First-principles data

H loss from SiHI₂* to give SiI₂* and H* on the Si-terminated (110) facet of Mo₃Si already carrying 11.8 Si adatoms per nm², supercell area of 1.35 nm² | rev-vdW-DF2 | Si-H distance in the transition state (breaking bond): 1.71 Å | magnitude of the transition state's imaginary frequency (rigid slab): 43 cm-1 | net Bader charge on the adsorbate in the transition state: -0.39 e | zero-point correction to the forward barrier: -0.08 eV
Si₃H₈(ad) → SiH₃SiH₂SiH₂(ad) + H(ad) on Co/Si-terminated CoSi(100) precovered with PF₃ at 4.3 × 10¹⁴ cm⁻², supercell area of 1.17 nm² | rev-vdW-DF2 | Si-H distance in the transition state (breaking bond): 2.26 Å | magnitude of the transition state's imaginary frequency (rigid slab): 370 cm-1 | net Bader charge on the adsorbate in the transition state: 0.08 e | zero-point correction to the forward barrier: -0.05 eV
dissociation of adsorbed SiH₂Cl₂ into adsorbed SiHCl₂ and adsorbed H on the Si-terminated (011) surface of MnP-type RhSi (b < a < c setting) precovered with 8.8 Cl per nm², supercell area of 1.58 nm² | rev-vdW-DF2 | Si-H distance in the transition state (breaking bond): 1.63 Å | magnitude of the transition state's imaginary frequency (rigid slab): 100 cm-1 | net Bader charge on the adsorbate in the transition state: 0.06 e | zero-point correction to the forward barrier: -0.03 eV
SiH(CH₃)₃* → Si(CH₃)₃* + H* on Ru(0001) already carrying 5.9 × 10¹⁴ Cl adatoms/cm², supercell area of 1.02 nm² | rev-vdW-DF2 | Si-H distance in the transition state (breaking bond): 1.75 Å | magnitude of the transition state's imaginary frequency (rigid slab): 70 cm-1 | net Bader charge on the adsorbate in the transition state: 0.12 e | zero-point correction to the forward barrier: -0.03 eV
reaction SiH3Cl* → SiH2Cl* + H* on Si-terminated PtSi(011) (axes b < a < c) precovered with 3.8 CH3 per nm², supercell area of 1.58 nm² | rev-vdW-DF2 | Si-H distance in the transition state (breaking bond): 1.64 Å | magnitude of the transition state's imaginary frequency (rigid slab): 89 cm-1 | net Bader charge on the adsorbate in the transition state: -0.27 e | zero-point correction to the forward barrier: -0.07 eV